First-principles data

| Formula | Symmetry | System | Theory | Remark | Result |
|---|---|---|---|---|---|
| tetragonal ZnAg2SiTe4 | I-4 | - | r2SCAN+rVV10 and r2SCAN | - | hole effective mass including the polaron correction 0.34 m_e |
| PbSb2Po4 | R-3m | - | r2SCAN+rVV10 | - | DOS at EF with SOC 0.014 per eV per atom |
| Mg0.938Cr0.062O | Fm-3m | random alloy | r2SCAN | - | mean abs. μ_spin in Cr spheres 3.10 μB |
| hexagonal TaSi2(10-10)/cubic InSb(110) stack | - | - | r2SCAN+rVV10 with HSE06 band edges | this method failed a lab check: a barrier's change between two metals on one substrate | Ec − EF at the interface -0.24 eV; EF − Ev at the interface 0.30 eV |
| glassy Cu8Ti70Zr22 | - | - | r2SCAN | a learned potential made the glass; the density missed its lab check | modulus of elasticity 70.434 GPa; mean coordination by solid-angle shells 12.077; mean bond length by solid-angle shells 2.937 Å |
| rhombohedral RuSr3LiO6 | R-3c | - | r2SCAN+SOC | - | Ru orbital moment for magnetization along the c axis -0.009 μB; m_orb(Ru) for M ∥ a -0.012 μB |
| In0.25Ga0.75P0.1875Sb0.8125/In0.9375Ga0.0625P0.3125Sb0.6875 on Al0.9375Ga0.0625Sb(001) | - | - | HSE06+SOC | - | conduction band discontinuity ΔEc (positive if higher in In0.9375Ga0.0625P0.3125Sb0.6875) -0.097 eV; calculated bandgap of In0.9375Ga0.0625P0.3125Sb0.6875 0.257 eV |
| wadeite (ZrK2Si3O9) | - | Nb_{Zr} defect, at the allowed chemical potentials that minimize its formation energy | r2SCAN with HSE06 band edges | - | E_f(q = +1, EF = E_VBM) -4.34 eV; E_f(q = 0, EF = E_VBM) 0.16 eV; E_f(q = -1, EF = E_VBM) 5.87 eV; E_f(q = -2, EF = E_VBM) 12.84 eV |
| tetragonal AuPtZr | I4mm | - | r2SCAN | - | Pt-site Vzz -15.9 ×10²¹ V/m²; EFG asymmetry parameter η at the Pt site 0.00 |
| orthorhombic GaAg3Sr2 | Pmm2 | - | r2SCAN | - | visible light transmittance of a 10 nm film 39 % |
| hexagonal Al3AuSc3Si2 | P-62m | - | r2SCAN | - | Au-site Vzz -6.59 ×10²¹ V/m²; EFG asymmetry parameter η at the Au site 0.00 |
| tetragonal Ga8Fe4Sc | I4/mmm | - | r2SCAN+SOC | - | MAE per unit volume 0.58 MJ/m³; E_MAE 0.17 meV per magnetic atom; μ₀H_a 2.9 T; magnetic hardness parameter κ 1.67; upper limit of the energy product 52 kJ/m³ |